DFT results

r²SCAN run on Ti4CuGa5 (P4/m), (110) surface, 13.1 Å film finished: E_vac − EF = 3.60 eV
HSE run on ScRuCoP2 (I-4m2), (100) surface, 3.8 Å film finished: E_vac − EF = 4.24 eV
r²SCAN run on AgZn4 (#12), (001) face, 11.6 Å thick film finished: E_vac − EF = 4.19 eV
OFR2 run on Cr8Rh (I4/mmm), (101) surface, 10.8 Å film finished: E_vac − EF = 3.98 eV
GGA-PBEsol run on Pt3Ag2 (#139), (001) face, 10.1 Å thick film finished: E_vac − EF = 4.55 eV
LDA run on Pd8AgGa2 (#12), (110) face, 7.6 Å thick film finished: E_vac − EF = 4.92 eV
HISS run on SrCd2Ge2 (I4/mmm), (100) surface, 8.9 Å film finished: E_vac − EF = 3.37 eV
HISS run on ScNiC2, thin (100)-oriented layer, ~8 Å thick, outermost Ni replaced by Co finished: E_vac − EF = 3.53 eV